crystal	case	theory	remark	free-surface segregation energy E_seg^FS (solute on the SiC fracture surface, referenced to a substitutional site in bulk MoSi2, negative if bound) [eV]
C in place of Si at the coincidence heterointerface of tetragonal MoSi2(110) and Si-terminated zinc-blende (3C) SiC(111)	one solute atom per 0.71 nm², matched at 4:9 surface cells, rotated by 0.1°, SiC strained by -2% and -2.3%	r2SCAN meta-GGA	not checked against measurements; an idealized interface, with no sites tried inside the SiC; a lower, rearranged form isn't counted; includes a transfer of charge that parted faces wouldn't have	-2.37